Simulation summary

At the HISS+SOC level, a film with its surfaces parallel to the (110) planes of AsCa₂PSn₂ (around 12 angstroms thick, outermost calcium swapped out for strontium) shows a calculated band gap of 0.00 eV. According to HSEsol+SOC, the (010) surface of VNiGe (space group P21/m) (6.1 Å film) has a calculated band gap of 0.00 eV. At the HSE06 hybrid DFT level, Al₄CuNiRu₂ (100) (space group I4mm) (10.0 Å thick film) shows a calculated band gap of 0.00 eV. According to LAK, Ca₂SnTe₃ (space group P-3m1) has a calculated band gap of 1.69 eV.